Computed values

* SrAg2Al5 (space group Immm, #71), substitutional Cd impurity at the Ag site, 1 in 8: PET-OMat-S (machine-learned potential) substitution energy 0.64 eV
* double perovskite Sr2AlNbO6, substitutional Co impurity at the Nb site, 1 in 4: TM (remark: doubtful: it includes the strain energy of another functional's geometry) substitution energy 8.49 eV
* TaNbN2 (space group P321), As substituting for N (next to 2 Nb and 3 Ta), 1 in 18: HSE06 hybrid DFT (remark: doubtful: it includes the strain energy of another functional's geometry) substitution energy 5.87 eV
* alpha-P3N5 (space group C2/c, #15), substitutional O impurity at the N site (site 2 of 3), 1 in 20: HSE06 hybrid DFT substitution energy 0.02 eV
* KZn4P3 (space group R-3m, #166), substitutional As impurity at the P site (6-fold site), 1 in 12: HSE06 hybrid DFT (remark: doubtful: it includes the strain energy of another functional's geometry) substitution energy -0.07 eV
* Ta3MoN4 (space group P2/m), B substituting for N (next to 1 Mo and 5 Ta), 1 in 16: r²SCAN+SOC (remark: doubtful: it includes the strain energy of another functional's geometry) substitution energy 1.73 eV
* In2S3 (space group R-3c, #167), substitutional Se impurity at the S site, 1 in 24: DFT (PBEsol) substitution energy 0.27 eV
* Cu2CdSnSSe3 (space group Cm), I substituting for Se (site 2 of 2), 1 in 12: r2SCAN meta-GGA substitution energy 0.96 eV
* ZrRh3B (space group Pm-3m, #221), substitutional Au impurity at the Rh site, 1 in 24: r²SCAN+rVV10 substitution energy 2.71 eV
* In3GaAl2Sb6 (space group P2), Tl substituting for Al, 1 in 4: r2SCAN meta-GGA substitution energy 0.76 eV
* KNaLaNbO5 (space group P4/nmm), Mo substituting for Nb, 1 in 4: r²SCAN+D3(BJ)-ATM substitution energy 3.11 eV
* hcp Y, substitutional Sc, 1 in 36: DFT (PBEsol) substitution energy 0.11 eV
* VZn7 (space group Fm-3m, #225), substitutional Ga impurity at the Zn site (next to 12 Zn), 1 in 28: r2SCAN meta-GGA (remark: doubtful) substitution energy -0.10 eV
* Ag2HPS4 (space group P1, #1), substitutional Ge impurity at the P site, 1 in 4: DFT (PBEsol) substitution energy 0.44 eV
* Sn3S3Se2Te (space group P1, #1), substitutional Bi impurity at the Te site, 1 in 4: DFT-LDA (remark: doubtful: it includes the strain energy of another functional's geometry) substitution energy 0.48 eV
* Ba2ZnO3 (space group C2/c, #15), substitutional Na impurity at the Ba site (site 2 of 2), 1 in 8: MACE-MPA-0+D3(BJ) (machine-learned potential) substitution energy 3.04 eV
* LaCoIn5 (space group P4/mmm, #123), substitutional Y impurity at the La site, 1 in 4: DFT (PBEsol) substitution energy 0.12 eV
* InGa5P5As (space group Cm), Sn substituting for P (site 5 of 5), 1 in 15: DFT-LDA (remark: doubtful: it includes the strain energy of another functional's geometry) substitution energy 1.51 eV
* La4PdAg3 (space group P4/mmm), Pt substituting for Ag (14-fold site), 1 in 12: SG4 (remark: doubtful: it includes the strain energy of another functional's geometry) substitution energy -1.65 eV
* Ba7In3O2 (space group P2/m, #10), substitutional Y impurity at the Ba site (site 3 of 4), 1 in 14: r²SCAN+D3(BJ)-ATM substitution energy -0.25 eV
* BeZnSi2As4 (space group I-4, #82), substitutional In impurity at the Zn site, 1 in 4: r2SCAN meta-GGA substitution energy 1.43 eV
* TiZnIn2 (space group P4/mmm, #123), substitutional Li impurity at the Zn site, 1 in 8: GAM (remark: doubtful: it includes the strain energy of another functional's geometry) substitution energy 0.04 eV
* SrLa2Ag (space group P4mm, #99), substitutional Na impurity at the Sr site, 1 in 8: DFT (PBEsol) substitution energy 0.48 eV
* Ru2Ir9Co (space group P4/mmm, #123), substitutional Rh impurity at the Co site, 1 in 4: DFT (PBEsol) substitution energy -0.18 eV